1. Ba2SiH4 (No. 44), (1 1 0) face: r2SCAN+rVV10 (remark: perhaps lowered by a distortion) specific surface energy 0.42 J/m2
2. ScClF2 (No. 65), (1 0 0) face: HSE06, as a correction to r2SCAN+rVV10 (remark: about 0.8 eV less on a face of like energy) ionisation energy calculated with HSE06 10.03 eV, HSE06 electron affinity of the most stable surface 4.52 eV
3. Zn2ScTi2TaO10 (No. 57): r2SCANh cell volume per atom 12.0 Å^3/atom
4. Sr8ScV3O16 (No. 2): r2SCAN+U mass density 5.06 g/cm^3, decomposition energy (negative if stable) 16 meV/atom